First-principles data

GGA-PBEsol run on BiMgO3 in R-3, No. 148 (remark: doubtful) finished: static permittivity = 22
GGA-PBEsol run on Ag2CaBaTe2F2 in P4mm, No. 99, at a pressure of 2 GPa finished: static permittivity = 15